Simulation summary

Within r²SCAN, Na2 Ni2 Pa1 S4 (C2/m, monoclinic) is found to have an atomic volume of 19 Å3/atom.

Bi1 F5 Zn1 (P21/c, monoclinic) was studied in r²SCAN, where its r2SCAN E_g w/o SOC equals 4.76 eV.

Within r²SCAN, YAu3 (Pmmn) is found to have a n(Y 4d) per atom summed over filled states of 2.2, a mean energy of the filled yttrium 4d states measured from the Fermi level of -3.15 eV, a n(Au 5d) per atom summed over filled states of 9.7 and a mean energy of the filled gold 5d states measured from the Fermi level of -4.60 eV.

NbCuGe (P4/nmm) was studied in r²SCAN, where its G-modulus equals 83.1 GPa, its Young's modulus equals 216 GPa, its negative ratio of transverse to axial strain equals 0.30, its crystal density equals 8.61 g/cm^3, its bulk modulus of elasticity equals 178 GPa and its Ranganathan–Ostoja-Starzewski anisotropy index equals 0.55.

Within r²SCAN, NiPt3Sn (Pnma) is found to have a nearest-neighbour Ni–Pt distance of 2.60 Å and a nearest-neighbour Pt–Sn distance of 2.67 Å.

Within r²SCAN, Cu3 Ga2 Pd4 (P-3m1, trigonal) is found to have a density of states at the Fermi level of 0.19 per eV per atom.

Within r²SCAN+rVV10, FrKNaSb (P-3m1) is found to have an effective mass of conduction electrons within the a–b plane of 0.14 m0 and an electron effective mass along c of 0.19 m0.

Al2 Au3 Sc1 (P63/mmc, hexagonal) was studied in r²SCAN, where its n(Sc 3d) per atom summed over filled states equals 1.9, its mean energy of the filled scandium 3d states measured from the Fermi level equals -2.37 eV, its n(Au 5d) per atom summed over filled states equals 9.6, its mean energy of the filled gold 5d states measured from the Fermi level equals -5.72 eV, its n(Al 3p) per atom summed over filled states equals 2.5 and its mean energy of the filled aluminum 3p states measured from the Fermi level equals -4.21 eV.

B2 TiCo (Pm-3m, cubic) was studied in r²SCAN, where its n(Ti 3d) per atom summed over filled states equals 2.9, its mean energy of the filled titanium 3d states measured from the Fermi level equals -2.36 eV, its n(Co 3d) per atom summed over filled states equals 7.8 and its mean energy of the filled cobalt 3d states measured from the Fermi level equals -2.66 eV.

Mo4 Nb5 Ru1 (P4/mmm, tetragonal) was studied in r²SCAN, where its ħω_p equals 5.85 eV, its rms Fermi velocity ⟨v_F²⟩^(1/2) equals 6.69 ×10⁵ m/s, its λ × ρ_0 equals 10.3 ×10⁻¹⁶ Ω m², its lowest plasma frequency ω_p equals 4.76 eV, its largest intraband plasma frequency equals 6.33 eV and its ρλ product along the best axis equals 8.85 ×10⁻¹⁶ Ω m².

Within r²SCAN, Mg1 N1 Sc1 Zr2 (P4/mmm, tetragonal) is found to have an interband imaginary permittivity ε″ at 3 eV of 12 and an interband imaginary permittivity ε″ at 5 eV of 5.9.

Within r²SCAN+U, Li2 Mn1 O14 P4 V1 (P1, triclinic) is found to have a calculated bandgap energy of 0.6 eV.